Crystal  Space group  System  Functional  Remark  Mean electron mass [m_e]  experimental value
trigonal ordered Cd0.5Zn0.5S0.5Se0.5  P3m1, trigonal  -  PBE  -  0.10  -
orthorhombic ordered Si0.5Ge0.5  Imm2, orthorhombic  (010) plane strained biaxially by +1%  GFN1-xTB (tight binding)  doubtful: the gap is so narrow that the bands may be inverted  0.34  -
W3MoSe8  Imm2  +3% uniaxial strain along [001]  GFN1-xTB (tight binding)  -  0.86  -
rhombohedral SnSi6C7  R3m, rhombohedral  under biaxial strain of +3% in the (0001) plane, other dimensions fixed  PBEsol  -  0.39  -
orthorhombic ordered W0.5Mo0.5Se2  Pmma, orthorhombic  -  LDA  doubtful  0.67  -
AgInSSe  Cc  on the lattice of AgGaSSe  LDA  -  0.11  -
Ba3ZrSn2O9  P4/mmm  -  LAK  -  0.30  -
orthorhombic ordered PbZr0.5Ti0.5O3  Pmm2, orthorhombic  Pmm2 starting configuration  PBEsol  doubtful  1.04  -
orthorhombic Ga2AlAs3  Imm2, orthorhombic  (001) plane strained biaxially by +2%  PBEsol  -  0.05  -
spinel CdY2Se4  -  -  PBEsol  -  0.14  -
orthorhombic ordered Mg0.4Zn0.6O  Imm2, orthorhombic  under uniaxial strain of +2% in the [100] direction, other dimensions fixed  PBEsol  -  0.23  -
rhombohedral YSc3O6  R3, rhombohedral  under uniaxial strain of +2.4% in the [0001] direction, other dimensions fixed  PBEsol  -  1.54  -
As4SSe5  -  sheet  PBEsol  -  0.10  -
alpha-PbO  P4/nmm, tetragonal  -  GLLB-SC  -  0.37  -
cubic ordered Zn0.25Cd0.75Se  P-43m, cubic  -  mBJ  -  0.17  -
tetragonal Na2Ba2H3F3  P-4m2, tetragonal  -  mBJ  -  1.08  -
brookite TiO2  -  uniaxially strained by -3% along [010]  GFN1-xTB (tight binding)  doubtful  2.76  unstrained TiO2 (anatase, I41/amd): electron mass = 1 m_e (smallest effective mass, slightly oxygen-deficient)
trigonal Hf2Si3C5  P3m1, trigonal  -  GLLB-SC  -  0.85  -
tetragonal Li2MgNb2O7  I4/mmm, tetragonal  -  LDA  -  0.41  -
zinc-blende InP  F-43m, cubic  (001) plane strained biaxially by +1%  PBE  -  0.03  unstrained InP (F-43m): electron mass = 0.08 m_e (300 K)
SrH4O3  Pmc21  +1.6% biaxial strain in the (100) plane, other dimensions held  PBE+D3(BJ)  -  0.48  -
orthorhombic Rb2Au2Zr2PN3  Fmm2, orthorhombic  -  vdW-DF-cx  -  0.31  -
tetragonal KNbO3  P4mm, tetragonal  under uniaxial strain of -2.25% in the [110] direction, other dimensions fixed  r2SCAN  doubtful  0.43  -
ordered Hf0.5Zr0.5S2  -  free-standing 2D crystal, in-plane uniaxial ε = +1%, ⊥ shortest lattice translation  optB88-vdW  doubtful  0.42  -
monoclinic ordered Sc0.5In0.25Al0.25N  P2/m, monoclinic  uniaxially strained by +1.5% along [001]  LDA  -  0.50  -
tetragonal MgWO4  I41/amd, tetragonal  -  PBEsol  -  1.62  -
tetragonal Li2PdH4  I4/mmm, tetragonal  -  LDA  -  0.32  -
tetragonal Hf4TiGeSi2O16  P-4m2, tetragonal  -  LDA  doubtful  8.36  -
perovskite KZnF3  Pm-3m  -1.5% uniaxial strain along [001]  r2SCAN  -  0.46  -
orthorhombic ordered HfSn0.5Ge0.5O4  Cmmm, orthorhombic  (010) plane strained biaxially by -1.5%  r2SCAN  -  0.40  -
tetragonal KBiZr2O6  P4/mmm, tetragonal  -  PBE  -  0.45  -
monoclinic Ca3Mg3N4  P2/m, monoclinic  -  r2SCAN  -  0.18  -